A (110) film of strontium vanadium oxide Sr2V2O7 (slab thickness of about 12 Å, indexed in the ordered cell, O atoms nearest the surface replaced with Se) was studied in GGA-PBEsol, where its electron affinity equals 4.2 eV.
The (0001) surface of hexagonal LaBr3 in P63/m (6.7 Å film) was studied in r²SCAN, where its electron affinity equals 3.7 eV.
Phosphorus-site nitrogen (N_P) in a sheet of P2WO8 (1 in every 6 substituted) was studied in HISS (remark: doubtful), where its electron affinity equals 8.3 eV.
A (100)-oriented surface of cesium gallium phosphide CsGaP in Immm (7.7 Å thick film) was studied in GGA-PBEsol, where its electron affinity equals 2.9 eV.
Within rev-vdW-DF2, a sheet of Hf2TiS4Se2 in C2/m (2 ML) is found to have an electron affinity of 5.7 eV.
A sheet of HfPtS3Se in Pm (layer count 1) was studied in HSE06+D3 (remark: doubtful), where its electron affinity equals 5.0 eV.
Within HSE12, a (010)-oriented surface of SrBiO2Br in P2_1/m (6.4 Å thick film) (remark: doubtful: the cell's symmetry or starting geometry may have kept it from a lower structure) is found to have an electron affinity of 1.5 eV.
A (11-20)-oriented surface of In2Al2PAs3 in P3m1 (10.3 Å thick film) was studied in WC, where its electron affinity equals 3.8 eV.
A (100) film of rubidium nickel oxide Rb3NiO2 (roughly 9 Å in thickness, outermost Rb sites occupied by Cs) was studied in r²SCAN, where its electron affinity equals 1.4 eV.
A neutral missing mercury atom (v_Hg) in a sheet of mercury iodide HgI2 (calculated in a cell of 24 atoms) was studied in SG4 (remark: doubtful), where its electron affinity equals 4.5 eV.
A (010)-oriented surface of Zn2SeTe in Cm (8.3 Å thick film) was studied in HSE, where its electron affinity equals 3.3 eV.
A (010)-oriented surface of lanthanum scandium oxide La3ScO6 in Amm2 (18.7 Å thick film) was studied in HSE, where its electron affinity equals 1.5 eV.
Within r²SCAN, a (110)-oriented surface of ZnCN2 in I-42d (9.3 Å thick film) is found to have an electron affinity of 2.7 eV.
A (100)-oriented surface of copper bismuth sulfide CuBiS2 in Fdd2 (7.6 Å thick film) was studied in GGA-PBEsol, where its electron affinity equals 3.4 eV.
A (001)-oriented surface of LiVSi2O6 pyroxene (4.9 Å thick film) was studied in HSE, where its electron affinity equals 3.9 eV.
The (101) surface of Tl2SeI4 in I4/mmm (17.6 Å film) was studied in TASK, where its electron affinity equals 3.5 eV.